Task: estimate the DFT (r2SCAN) result for a (10$\bar{1}$0)-oriented surface of trigonal In$_{2}$Ni$_{2}$Ge in P$\bar{3}$m1 (treated as non-magnetic).
Answer: WF 4.5 eV

Q: What does DFT (r2SCAN) give for a (0001)-oriented surface of trigonal Cu$_{2}$ZrAs$_{2}$ in P$\bar{3}$m1?
A: The WF is 4.8 eV.